First-principles data

r2SCAN+U gives Mg2Mo3O8 (space group P63mc) an a-axis thermal pressure coefficient at room temperature of 3.2 MPa/K, a ∂P_b/∂T at constant strain at room temperature of 3.2 MPa/K and a compressive thermal stress along c per unit temperature rise in a fixed cell at room temperature of 2.6 MPa/K. r2SCAN meta-GGA predicts that LaSi3N5 (space group P212121, no. 19) has an a-axis thermal pressure coefficient at room temperature of 2.5 MPa/K, a ∂P_b/∂T at constant strain at room temperature of 1.6 MPa/K and a compressive thermal stress along c per unit temperature rise in a fixed cell at room temperature of 2.1 MPa/K. r2SCAN meta-GGA gives Ni2MnGa (space group I4/mmm) an a-axis thermal pressure coefficient at room temperature of 6.0 MPa/K, a ∂P_b/∂T at constant strain at room temperature of 6.0 MPa/K and a compressive thermal stress along c per unit temperature rise in a fixed cell at room temperature of 5.2 MPa/K. r2SCAN meta-GGA predicts that Pd5AgP (space group P4/mmm, no. 123) has an a-axis thermal pressure coefficient at room temperature of 6.5 MPa/K, a ∂P_b/∂T at constant strain at room temperature of 6.5 MPa/K and a compressive thermal stress along c per unit temperature rise in a fixed cell at room temperature of 6.2 MPa/K.